r2SCAN+U run on CuHfO3 [P63cm] finished: modulus of rigidity (G) = 58 GPa, Young's modulus of elasticity = 159 GPa
r2SCAN run on Be4CMgN2 [R-3m] finished: modulus of rigidity (G) = 196 GPa, Young's modulus of elasticity = 442 GPa
r2SCAN run on Ag2MgS4Sn [P-42m] finished: modulus of rigidity (G) = 15 GPa, Young's modulus of elasticity = 42 GPa
r2SCAN run on Al5Mn2 [P63/mmc] finished: modulus of rigidity (G) = 74 GPa, Young's modulus of elasticity = 180 GPa
r2SCAN run on cubic perovskite NaO3Sb finished: modulus of rigidity (G) = 120 GPa, Young's modulus of elasticity = 296 GPa
r2SCAN run on Co10Mo2ScTa2Zn5 [I4/mmm] finished: modulus of rigidity (G) = 94 GPa, Young's modulus of elasticity = 238 GPa
r2SCAN run on CaO5SiTc [C2/c] finished: modulus of rigidity (G) = 59 GPa, Young's modulus of elasticity = 153 GPa
r2SCAN run on Co5In11Ni2 [C2] finished: modulus of rigidity (G) = 35 GPa, Young's modulus of elasticity = 94 GPa